Within MACE-MPA-0 (machine-learned potential), V2Si (I4/mcm) is found to have a V/N of 13.1 Å3/atom. NbNO2F6 (C2/m) was studied in r2SCAN+D3(BJ) (remark: doubtful), where its V/N equals 13.2 Å3/atom. Within SevenNet-l3i5 (machine-learned potential), SrCuTeO6 (P312) is found to have a V/N of 14.0 Å3/atom. Within SevenNet-0+D3(BJ) (machine-learned potential), Cd2Al2SiGeO8F2 (C2) is found to have a V/N of 11.1 Å3/atom.